Computed values

Crystal & System & Functional & Remark & Result \\
\hline
densified amorphous SiO2 & one H2O molecule, at one cell's bottleneck, in a ring of 10 Si and 10 O atoms, centred 1.53 Å from the nearest atom of the undisturbed glass, closest contact H to O 1.48 Å & r2SCAN+rVV10 & not checked against measurements; the glass is a bond-switching model; a lower path may be missing & activation energy of permeability (peak of the lowest-barrier path across the glass, gas-phase reference) 0.77 eV; migration barrier from the lowest-energy site to the highest saddle point on the most favorable path through the glass 1.46 eV; ZPVE contribution to the permeation energy barrier 0.14 eV \\
a-Si$_4$O$_5$N$_2$ & one N2 molecule, at one cell's bottleneck, in a ring of 6 Si, 3 N and 3 O atoms, centred 2.06 Å from the nearest atom of the undisturbed glass, closest contact N to N 2.38 Å & r2SCAN on r2SCAN+rVV10 geometries & not checked against measurements; a learned potential made the glass & activation energy of permeability (peak of the lowest-barrier path across the glass, gas-phase reference) 2.96 eV; migration barrier from the lowest-energy site to the highest saddle point on the most favorable path through the glass 2.76 eV \\
a-Si:H with C_H = 10 at.% (simulation cell: H$_{12}$Si$_{108}$) & one CH4 molecule & rev-vdW-DF2 on r2SCAN+rVV10 geometries & not checked against measurements; a learned potential made the glass; in some cells a lower path may be missing, or what the saddle joins is unconfirmed, or the barrier is only a lower bound for its path, or one of the path's saddles is unconfirmed, so the barrier may be too low & overall permeation barrier along the optimal minimum-energy path (MEP) through the glass, referenced to the isolated gas species (5-cell median) 4.56 eV; median percolation barrier for diffusion through 5 glass cells, each measured from its deepest site 4.88 eV \\
porous organosilicate glass (SiCOH) with a CH3:Si ratio of 2:3 (Si$_{27}$C$_{18}$O$_{45}$H$_{54}$ model) & one H2 molecule & r2SCAN+rVV10 & not checked against measurements; the glass is a bond-switching model; in some cells a lower path may be missing, or the gas only turns or shifts at the saddle, or the top is approximate, as no saddle converged, or one of the path's saddles is unconfirmed, so the barrier may be too low & overall permeation barrier along the optimal minimum-energy path (MEP) through the glass, referenced to the isolated gas species (5-cell median) -0.04 eV; permeation barrier including zero-point energy, from the gas phase to the top of the easiest path through the glass (median over 5 cells) -0.01 eV; median percolation barrier for diffusion through 5 glass cells, each measured from its deepest site 0.06 eV; activation energy for diffusion with ZPE correction (peak of the most favourable route through the glass, measured from the lowest-energy site, median across 5 cells) 0.03 eV \\
CH$_2$-bridged OSG (SiCOH) with CH$_2$ at 25% of the bridging sites (modeled as Si$_{32}$C$_{16}$O$_{48}$H$_{32}$) & one He atom, at the migration bottleneck of one glass model, centred 1.88 Å from the nearest atom before gas insertion, tightest contact 2.03 Å from guest He to host H & rev-vdW-DF2 on r2SCAN+rVV10 geometries & not checked against measurements; the glass is a bond-switching model & activation energy of permeability (peak of the lowest-barrier path across the glass, gas-phase reference) 0.08 eV; migration barrier from the lowest-energy site to the highest saddle point on the most favorable path through the glass 0.11 eV \\
amorphous SiC:H with a hydrogen content of 42 at.% (simulation cell Si$_{40}$C$_{44}$H$_{60}$) & one Ar atom, at the bottleneck of one cell, in a ring of 12 Si and 12 C atoms, centered 1.4 Å from the nearest atom of the unperturbed glass, shortest contact Ar–H 2.23 Å & r2SCAN+rVV10 & not checked against measurements; the glass is a bond-switching model & activation energy of permeability (peak of the lowest-barrier path across the glass, gas-phase reference) 2.39 eV; migration barrier from the lowest-energy site to the highest saddle point on the most favorable path through the glass 2.04 eV; ZPVE contribution to the permeation energy barrier 0.03 eV \\
hydrogen-free silicon oxycarbide glass with 9 atomic percent carbon (simulated as Si$_{42}$C$_{10}$O$_{64}$) & one Cl2 molecule & rev-vdW-DF2 on r2SCAN+rVV10 geometries & not checked against measurements; the glass is a bond-switching model; for the intact gas, which may also react with the glass; may be too low, as a cell with no path isn't counted; in some cells the top is approximate, as no saddle converged & overall permeation barrier along the optimal minimum-energy path (MEP) through the glass, referenced to the isolated gas species (4-cell median) 0.96 eV; median percolation barrier for diffusion through 4 glass cells, each measured from its deepest site 1.56 eV \\
Si$_{36}$F$_8$O$_{68}$ model of FSG (SiOF) containing 7 atom % F & one N2 molecule & rev-vdW-DF2 on r2SCAN+rVV10 geometries & not checked against measurements; the glass is a bond-switching model & overall permeation barrier along the optimal minimum-energy path (MEP) through the glass, referenced to the isolated gas species (5-cell median) 0.62 eV; median percolation barrier for diffusion through 5 glass cells, each measured from its deepest site 0.85 eV \\
OSG (SiCOH) with one methyl group per three Si atoms (modeled as Si$_{30}$C$_{10}$O$_{55}$H$_{30}$) & one Kr atom, at the bottleneck of one cell, in a ring of 11 Si and 11 O atoms, centered 1.21 Å from the nearest atom of the unperturbed glass, shortest contact Kr–H 2.64 Å & rev-vdW-DF2 on r2SCAN+rVV10 geometries & not checked against measurements; the glass is a bond-switching model & activation energy of permeability (peak of the lowest-barrier path across the glass, gas-phase reference) 0.93 eV; migration barrier from the lowest-energy site to the highest saddle point on the most favorable path through the glass 1.17 eV \\
BPSG dielectric containing three boron and two phosphorus atoms per 14 silicon atoms (represented by Si$_{28}$B$_6$P$_4$O$_{75}$) & one CO2 molecule, at one cell's bottleneck, in a ring of 5 Si, 1 B, 1 P and 7 O atoms, centred 2.19 Å from the nearest atom of the undisturbed glass, closest contact O to B 2.41 Å & r2SCAN on r2SCAN+rVV10 geometries & not checked against measurements; the glass is a bond-switching model & activation energy of permeability (peak of the lowest-barrier path across the glass, gas-phase reference) 0.79 eV; migration barrier from the lowest-energy site to the highest saddle point on the most favorable path through the glass 0.97 eV \\
amorphous Si2N2O & one H2O molecule, at one cell's bottleneck, in a ring of 7 Si, 6 N and 1 O atoms, centred 0.96 Å from the nearest atom of the undisturbed glass, closest contact H to O 1.38 Å & rev-vdW-DF2 on r2SCAN+rVV10 geometries & not checked against measurements; a learned potential made the glass; for the intact gas, which may also react with the glass & activation energy of permeability (peak of the lowest-barrier path across the glass, gas-phase reference) 2.69 eV; migration barrier from the lowest-energy site to the highest saddle point on the most favorable path through the glass 3.08 eV \\
a-C:H with 36 at.% H (modeled as C$_{96}$H$_{54}$) & one H2 molecule, one simulation cell's bottleneck, ring of 21 C atoms, centered 1.46 Å from the closest atom of the pristine glass, closest contact H···H = 1.82 Å & rev-vdW-DF2 on r2SCAN+rVV10 geometries & the same calculation in r2SCAN+rVV10 missed its lab check on average over such films; the glass is a bond-switching model & activation energy of permeability (peak of the lowest-barrier path across the glass, gas-phase reference) 0.66 eV; migration barrier from the lowest-energy site to the highest saddle point on the most favorable path through the glass 0.85 eV \\
amorphous SiOCN (hydrogen content 11 at.%, cell composition Si$_{40}$O$_{40}$N$_{18}$C$_{10}$H$_{14}$) & one Ne atom, in the ring of 11 Si, 2 C, 2 N and 7 O atoms forming one cell's bottleneck, centered 2.25 Å from the closest atom of the undeformed glass, with a closest contact of 2.30 Å between Ne and H & rev-vdW-DF2 on r2SCAN+rVV10 geometries & not checked against measurements; the glass is a bond-switching model; the top is approximate, as no saddle converged & activation energy of permeability (peak of the lowest-barrier path across the glass, gas-phase reference) 0.06 eV; migration barrier from the lowest-energy site to the highest saddle point on the most favorable path through the glass 0.17 eV \\
OH-containing amorphous SiO$_2$ (OH/Si molar ratio 1/6, cell composition Si$_{36}$O$_{75}$H$_6$) & one Ne atom, at the bottleneck of one cell, in a ring of 7 Si and 7 O atoms, centered 2.01 Å from the nearest atom of the unperturbed glass, shortest contact Ne–H 2.16 Å & r2SCAN+rVV10 & not checked against measurements; the glass is a bond-switching model & activation energy of permeability (peak of the lowest-barrier path across the glass, gas-phase reference) 0.47 eV; migration barrier from the lowest-energy site to the highest saddle point on the most favorable path through the glass 0.63 eV; ZPVE contribution to the permeation energy barrier 0.03 eV \\
amorphous Si$_{46}$N$_{32}$C$_{26}$H$_{28}$ (SiCN:H, [H] = 21 at.%) & one CO2 molecule & r2SCAN on r2SCAN+rVV10 geometries & not checked against measurements; the glass is a bond-switching model; for the intact gas, which may also react with the glass; may be too low, as a cell with no path isn't counted; in some cells the gas reacts beyond the saddle & overall permeation barrier along the optimal minimum-energy path (MEP) through the glass, referenced to the isolated gas species (2-cell median) 1.62 eV; median percolation barrier for diffusion through 2 glass cells, each measured from its deepest site 1.24 eV \\
amorphous sp²-BN & one H2 molecule, bottleneck geometry for a single cell: centre to nearest atom of the empty glass 2.15 Å, ring composition 9 B and 9 N, shortest guest–glass separation H···N 1.96 Å & r2SCAN+rVV10 & not checked against measurements; the glass is a bond-switching model; for the intact gas, which may also react with the glass & activation energy of permeability (peak of the lowest-barrier path across the glass, gas-phase reference) 0.46 eV; migration barrier from the lowest-energy site to the highest saddle point on the most favorable path through the glass 0.62 eV; ZPVE contribution to the permeation energy barrier 0.12 eV \\
a-SiN:H with 20 at.% H (Si$_{44}$N$_{62}$H$_{26}$ model) & one Ne atom, at the bottleneck of one cell, in a ring of 8 Si and 8 N atoms, centered 1.87 Å from the nearest atom of the unperturbed glass, shortest contact Ne–H 2.12 Å & PBE0-D3(BJ) on r2SCAN+rVV10 geometries & not checked against measurements; the glass is a bond-switching model; the barrier is only a lower bound for its path; the top is approximate, as no saddle converged & activation energy of permeability (peak of the lowest-barrier path across the glass, gas-phase reference) 1.24 eV; migration barrier from the lowest-energy site to the highest saddle point on the most favorable path through the glass 1.15 eV \\
amorphous HfSiO4 & one H2O molecule, at one cell's bottleneck, in a ring of 2 Hf, 5 Si and 7 O atoms, centred 1.82 Å from the nearest atom of the undisturbed glass, closest contact H to O 1.77 Å & r2SCAN+rVV10 & not checked against measurements; a learned potential made the glass; for the intact gas, which may also react with the glass & activation energy of permeability (peak of the lowest-barrier path across the glass, gas-phase reference) 0.16 eV; migration barrier from the lowest-energy site to the highest saddle point on the most favorable path through the glass 1.56 eV; ZPVE contribution to the permeation energy barrier 0.11 eV \\
phosphosilicate glass (PSG) with P:Si = 1:8 (Si$_{32}$P$_4$O$_{74}$ model) & one HCl molecule, bottleneck geometry for a single cell: centre to nearest atom of the empty glass 1.66 Å, ring composition 8 Si and 8 O, shortest guest–glass separation H···O 1.91 Å & r2SCAN on r2SCAN+rVV10 geometries & not checked against measurements; the glass is a bond-switching model; for the intact gas, which may also react with the glass & activation energy of permeability (peak of the lowest-barrier path across the glass, gas-phase reference) 1.67 eV; migration barrier from the lowest-energy site to the highest saddle point on the most favorable path through the glass 1.85 eV \\
a-Nb$_2$O$_5$ & one Ar atom, bottleneck geometry for a single cell: centre to nearest atom of the empty glass 1.84 Å, ring composition 7 Nb and 7 O, shortest guest–glass separation Ar···O 2.46 Å & rev-vdW-DF2 on r2SCAN+rVV10 geometries & not checked against measurements; a learned potential made the glass; bonds of the glass change & activation energy of permeability (peak of the lowest-barrier path across the glass, gas-phase reference) 2.53 eV; migration barrier from the lowest-energy site to the highest saddle point on the most favorable path through the glass 2.19 eV \\
amorphous Si$_{36}$N$_{22}$C$_{28}$H$_{54}$ (SiCN:H, [H] = 39 at.%) & one NO molecule, bottleneck in one cell, ring of 12 Si + 5 C + 7 N, center 1.37 Å from the closest atom of the pristine glass, closest contact d(O–H) = 2.02 Å & r2SCAN+rVV10 & not checked against measurements; the glass is a bond-switching model; the search can miss sites where the gas takes an electron or reacts; the top is approximate, as no saddle converged & activation energy of permeability (peak of the lowest-barrier path across the glass, gas-phase reference) 1.01 eV; migration barrier from the lowest-energy site to the highest saddle point on the most favorable path through the glass 1.42 eV; ZPVE contribution to the permeation energy barrier 0.05 eV \\
amorphous organosilicate dielectric (SiCOH) containing one -CH3 group per silicon atom (simulated as Si$_{22}$C$_{22}$O$_{33}$H$_{66}$) & one CO2 molecule, at the migration bottleneck of one glass model, centred 1.48 Å from the nearest atom before gas insertion, tightest contact 2.48 Å from guest O to host H & rev-vdW-DF2 on r2SCAN+rVV10 geometries & not checked against measurements; the glass is a bond-switching model & activation energy of permeability (peak of the lowest-barrier path across the glass, gas-phase reference) 0.18 eV; migration barrier from the lowest-energy site to the highest saddle point on the most favorable path through the glass 0.49 eV \\